Computed values

At the DFT-r2SCAN level, Cd₃(SeO₃)₂(SeO₄) (space group P2₁, #4) shows an elastic constant (C44) of 12.3 GPa, an elastic constant (C55) of 22.8 GPa, an elastic constant (C66) of 5.6 GPa, an elastic constant (C15) of -4.9 GPa, an elastic constant (C25) of -9.2 GPa and an elastic constant (C35) of -3.6 GPa.
According to r²SCAN+U, WP₄O₁₂ (space group C2/c, #15) has an elastic constant (C11) of 170 GPa, an elastic constant (C12) of 83.4 GPa, an elastic constant (C13) of -1.8 GPa, an elastic constant (C22) of 206 GPa, an elastic constant (C23) of 9.6 GPa and an elastic constant (C33) of 56.2 GPa.
At the r²SCAN+rVV10 level, AgNbS3 (space group P-1) shows an elastic constant (C11) of 199 GPa, an elastic constant (C12) of 27.3 GPa, an elastic constant (C13) of 25.0 GPa, an elastic constant (C22) of 103 GPa, an elastic constant (C23) of 19.3 GPa and an elastic constant (C33) of 42.6 GPa.
According to DFT-r2SCAN, Ba2SrF8 (space group C2/m) has an elastic constant (C44) of 35.3 GPa, an elastic constant (C55) of 29.6 GPa, an elastic constant (C66) of 20.3 GPa, an elastic constant (C15) of 2.8 GPa, an elastic constant (C25) of -9.2 GPa and an elastic constant (C35) of 11.3 GPa.
At the DFT-r2SCAN level, Ta3WMn4 (space group Pmmm) shows an elastic constant (C11) of 509 GPa, an elastic constant (C12) of 146 GPa, an elastic constant (C13) of 148 GPa, an elastic constant (C22) of 440 GPa, an elastic constant (C23) of 219 GPa and an elastic constant (C33) of 439 GPa.
According to DFT-r2SCAN, Pd₃Au₂Zn₂ intermetallic (space group C2/m, #12) has an elastic constant (C11) of 177 GPa, an elastic constant (C12) of 150 GPa, an elastic constant (C13) of 104 GPa, an elastic constant (C22) of 194 GPa, an elastic constant (C23) of 134 GPa and an elastic constant (C33) of 204 GPa.
According to r²SCAN+rVV10, C₁₈H₂₀Cl₆N₂Si₂ (space group P1̄, #2) has an elastic constant (C45) of -2.9 GPa, an elastic constant (C46) of -0.9 GPa and an elastic constant (C56) of -1.7 GPa.
According to r²SCAN+rVV10, Y₂GeSb (space group Cmcm, #63) has an elastic constant (C11) of 132 GPa, an elastic constant (C12) of 27.9 GPa, an elastic constant (C13) of 75.9 GPa, an elastic constant (C22) of 153 GPa, an elastic constant (C23) of 15.1 GPa and an elastic constant (C33) of 119 GPa.
According to r²SCAN+rVV10, BiXeF9 (space group P-1) has an elastic constant (C11) of 28.9 GPa, an elastic constant (C12) of 16.1 GPa, an elastic constant (C13) of 11.4 GPa, an elastic constant (C22) of 40.9 GPa, an elastic constant (C23) of 8.1 GPa and an elastic constant (C33) of 35.3 GPa.
At the r²SCAN+U level, NiGa(BO₃)₂ (space group P1̄, #2) shows an elastic constant (C45) of -0.2 GPa, an elastic constant (C46) of -5.9 GPa and an elastic constant (C56) of -16.8 GPa.
At the DFT-r2SCAN level, Sr₄CaYCu₄Ga₂O₁₄ (space group C2, #5) shows an elastic constant (C11) of 187 GPa, an elastic constant (C12) of 75.3 GPa, an elastic constant (C13) of 81.4 GPa, an elastic constant (C22) of 254 GPa, an elastic constant (C23) of 83.3 GPa and an elastic constant (C33) of 223 GPa.
At the DFT-r2SCAN level, HZO (HfZrO₄) (space group I4₁/a, #88) shows an elastic constant (C16) of 2.2 GPa.